Computed values

At the r²SCAN level, CuIrZn4 (Cmcm) shows a plasma energy of 4.65 eV, an RMS Fermi velocity of 7.09 ×10⁵ m/s, a ρ_0λ product of 16.9 ×10⁻¹⁶ Ω m², a lowest Drude plasma frequency of 3.78 eV, a Drude plasma energy (maximum over directions) of 5.61 eV and a resistivity–mean free path product along the best axis of 11.7 ×10⁻¹⁶ Ω m².
According to r²SCAN, BaIr2Si2 (Fddd) has a plasma energy of 2.80 eV, an RMS Fermi velocity of 3.35 ×10⁵ m/s, a ρ_0λ product of 25.5 ×10⁻¹⁶ Ω m², a lowest Drude plasma frequency of 2.70 eV, a Drude plasma energy (maximum over directions) of 2.90 eV and a resistivity–mean free path product along the best axis of 20.0 ×10⁻¹⁶ Ω m².
At the r²SCAN level, Ta5Mn (P4/mmm) shows a plasma energy of 6.40 eV, an RMS Fermi velocity of 5.70 ×10⁵ m/s, a ρ_0λ product of 7.19 ×10⁻¹⁶ Ω m², a lowest Drude plasma frequency of 4.18 eV, a Drude plasma energy (maximum over directions) of 7.26 eV and a resistivity–mean free path product along the best axis of 5.58 ×10⁻¹⁶ Ω m².
At the r²SCAN level, PS2Sc6 (C2/m) shows a plasma energy of 2.06 eV, an RMS Fermi velocity of 2.41 ×10⁵ m/s, a ρ_0λ product of 29.4 ×10⁻¹⁶ Ω m², a lowest Drude plasma frequency of 1.88 eV, a Drude plasma energy (maximum over directions) of 2.27 eV and a resistivity–mean free path product along the best axis of 24.5 ×10⁻¹⁶ Ω m².
According to r²SCAN, Lu3Ru (Pnma) has a plasma energy of 1.87 eV, an RMS Fermi velocity of 2.57 ×10⁵ m/s, a ρ_0λ product of 39.1 ×10⁻¹⁶ Ω m², a lowest Drude plasma frequency of 1.61 eV, a Drude plasma energy (maximum over directions) of 2.23 eV and a resistivity–mean free path product along the best axis of 28.8 ×10⁻¹⁶ Ω m².
According to r²SCAN, Zr8Co3Zn (C222) has a plasma energy of 2.13 eV, an RMS Fermi velocity of 1.72 ×10⁵ m/s, a ρ_0λ product of 20.4 ×10⁻¹⁶ Ω m², a lowest Drude plasma frequency of 2.01 eV, a Drude plasma energy (maximum over directions) of 2.32 eV and a resistivity–mean free path product along the best axis of 17.6 ×10⁻¹⁶ Ω m².
According to r²SCAN, MgPdPt6 (P4/mmm) has a plasma energy of 5.27 eV, an RMS Fermi velocity of 3.87 ×10⁵ m/s, a ρ_0λ product of 7.92 ×10⁻¹⁶ Ω m², a lowest Drude plasma frequency of 4.83 eV, a Drude plasma energy (maximum over directions) of 5.48 eV and a resistivity–mean free path product along the best axis of 7.69 ×10⁻¹⁶ Ω m².
At the r²SCAN level, CrNiP2 (Pmc21) shows a plasma energy of 1.91 eV, an RMS Fermi velocity of 2.36 ×10⁵ m/s, a ρ_0λ product of 35.1 ×10⁻¹⁶ Ω m², a lowest Drude plasma frequency of 1.63 eV, a Drude plasma energy (maximum over directions) of 2.27 eV and a resistivity–mean free path product along the best axis of 27.5 ×10⁻¹⁶ Ω m².
According to r²SCAN, BiPd2 (I4/mmm) has a plasma energy of 6.72 eV, an RMS Fermi velocity of 9.07 ×10⁵ m/s, a ρ_0λ product of 10.1 ×10⁻¹⁶ Ω m², a lowest Drude plasma frequency of 6.67 eV, a Drude plasma energy (maximum over directions) of 6.81 eV and a resistivity–mean free path product along the best axis of 9.79 ×10⁻¹⁶ Ω m².
At the r²SCAN level, AsMgPd4Pt (P4/mmm) shows a plasma energy of 4.36 eV, an RMS Fermi velocity of 6.79 ×10⁵ m/s, a ρ_0λ product of 18.2 ×10⁻¹⁶ Ω m², a lowest Drude plasma frequency of 3.98 eV, a Drude plasma energy (maximum over directions) of 5.03 eV and a resistivity–mean free path product along the best axis of 13.6 ×10⁻¹⁶ Ω m².
At the r²SCAN level, Ca3LaSn2 (Pmc21) shows a plasma energy of 1.29 eV, an RMS Fermi velocity of 2.20 ×10⁵ m/s, a ρ_0λ product of 70.1 ×10⁻¹⁶ Ω m², a lowest Drude plasma frequency of 0.99 eV, a Drude plasma energy (maximum over directions) of 1.46 eV and a resistivity–mean free path product along the best axis of 56.7 ×10⁻¹⁶ Ω m².
At the r²SCAN level, Ag2AlBa8 (Cm) shows a plasma energy of 1.05 eV, an RMS Fermi velocity of 1.52 ×10⁵ m/s, a ρ_0λ product of 73.8 ×10⁻¹⁶ Ω m², a lowest Drude plasma frequency of 0.96 eV, a Drude plasma energy (maximum over directions) of 1.10 eV and a resistivity–mean free path product along the best axis of 67.6 ×10⁻¹⁶ Ω m².
According to r²SCAN, BaRuZn3 (Pm-3m) has a plasma energy of 3.62 eV, an RMS Fermi velocity of 5.65 ×10⁵ m/s and a ρ_0λ product of 24.4 ×10⁻¹⁶ Ω m².
According to r²SCAN, Ba4Ir3O12Zn (R-3m) has a plasma energy of 0.70 eV, an RMS Fermi velocity of 0.61 ×10⁵ m/s, a ρ_0λ product of 66.6 ×10⁻¹⁶ Ω m², a lowest Drude plasma frequency of 0.54 eV, a Drude plasma energy (maximum over directions) of 0.76 eV and a resistivity–mean free path product along the best axis of 57.1 ×10⁻¹⁶ Ω m².
According to r²SCAN, CIr2La6 (P21/c) has a plasma energy of 1.61 eV, an RMS Fermi velocity of 1.72 ×10⁵ m/s, a ρ_0λ product of 35.2 ×10⁻¹⁶ Ω m², a lowest Drude plasma frequency of 1.49 eV, a Drude plasma energy (maximum over directions) of 1.80 eV and a resistivity–mean free path product along the best axis of 29.9 ×10⁻¹⁶ Ω m².
According to r²SCAN, Ga2MgZn6 (Immm) has a plasma energy of 7.72 eV, an RMS Fermi velocity of 11.0 ×10⁵ m/s, a ρ_0λ product of 9.58 ×10⁻¹⁶ Ω m², a lowest Drude plasma frequency of 7.43 eV, a Drude plasma energy (maximum over directions) of 8.23 eV and a resistivity–mean free path product along the best axis of 8.35 ×10⁻¹⁶ Ω m².